Calculated properties

CuGeP2 [I-42d], +2% biaxial strain in the (001) plane, other dimensions held
functional: GGA-PBEsol
DOS within ~0.2 eV of E_F: 0.503 states/eV per atom
E_strained − E_unstrained: 8.736 meV per atom
direction-averaged in-plane stress σ_ip (positive for tension): 3.642 GPa

In₅Ag [P6̄2m]
functional: PBEsol+D3(BJ)
DOS within ~0.2 eV of E_F: 0.418 states/eV per atom

ZnRh₂Hf [Fm3̄m]
functional: HSE
DOS within ~0.2 eV of E_F: 0.115 states/eV per atom

GaLi₂ [Cmcm], under uniaxial strain of +2% in the [010] direction
functional: r²SCAN
DOS within ~0.2 eV of E_F: 0.219 states/eV per atom
E_strained − E_unstrained: 1.060 meV per atom
σ_uniaxial (tensile > 0): 0.920 GPa

Al₂Ni₃Ca [P6/mmm]
functional: GGA-PBEsol
DOS within ~0.2 eV of E_F: 0.346 states/eV per atom
polycrystalline shear modulus in the Voigt-Reuss-Hill approximation: 70.87 GPa
Young's modulus (Voigt–Reuss–Hill average): 176.6 GPa
elastic stiffness constant C11: 191.5 GPa
elastic stiffness constant C12: 56.56 GPa
elastic stiffness constant C13: 78.49 GPa

MoV₂Si₂ [P4/mbm]
functional: rSCAN
DOS within ~0.2 eV of E_F: 0.740 states/eV per atom

CuZr₃Mg₂ [P4/mmm]
functional: LDA
DOS within ~0.2 eV of E_F: 1.127 states/eV per atom

PtBaTl₂O₄ [I4̄m2]
functional: r2SCAN+D3(BJ)-ATM
DOS within ~0.2 eV of E_F: 1.134 states/eV per atom

Fe₃WSi₂ [P4/mmm], +1.5% strain along [100], no Poisson relaxation
functional: mTASK
DOS within ~0.2 eV of E_F: 0.369 states/eV per atom

Mo₃TaTi₂ [P4mm]
functional: HSEsol
DOS within ~0.2 eV of E_F: 0.833 states/eV per atom

Sn₄NiIr [P4/mmm], in the CoNiSn₄ lattice
functional: GGA-PBEsol
DOS within ~0.2 eV of E_F: 0.286 states/eV per atom
direction-averaged Drude plasma frequency: 5.162 eV
basal-plane Drude plasma energy ħω_p: 5.342 eV
Drude plasma energy ħω_p along the c axis: 4.781 eV
direction-averaged resistivity scaling figure of merit (ρ_0λ): 16.43 10⁻¹⁶ Ω m²
basal-plane resistivity scaling figure of merit (ρ_0λ): 15.14 10⁻¹⁶ Ω m²

Hf2RuCu [Fm-3m], +1.6% uniaxial strain along [110], other dimensions held
functional: r²SCAN
DOS within ~0.2 eV of E_F: 0.682 states/eV per atom
average Fermi velocity: 3.781 10⁵ m/s
E_strained − E_unstrained: 3.248 meV per atom
σ_uniaxial (tensile > 0): 3.784 GPa